Computed values

When Pd at the (11-22)[1-100] symmetric tilt grain boundary in hcp Ru (one solute atom per 0.95 nm²) is calculated with RPBE (remark: the same calculation in r2SCAN missed its lab check), the lowest segregation energy, referenced to a substitutional site in bulk Ru (negative values favour segregation) is -0.24 eV. When Nb at the coincidence-site interface formed by Ru(0001) and WC-structure TaN(0001) with Ta termination (Γ = 1/1.01 atoms/nm², 16:13 interface supercell, twisted by 13.9°, TaN lattice strained 2.2% and 2.2%) is calculated with r2SCAN meta-GGA (remark: not checked against measurements; an idealized interface, with no sites tried inside the TaN), the lowest segregation energy, referenced to a substitutional site in bulk Ru (negative values favour segregation) is -0.21 eV. We ran RPBE on Ga at the coincidence interface of Ru(0001) with O-terminated α-quartz SiO2(0001) (one solute atom per 0.82 nm², matched at 13:4 surface cells, rotated by 13.9°, SiO2 strained by -0.9% and -0.9%) (remark: not checked against measurements; an idealized interface, with no sites tried inside the SiO2) and found that its lowest segregation energy, referenced to a substitutional site in bulk Ru (negative values favour segregation) is -0.70 eV.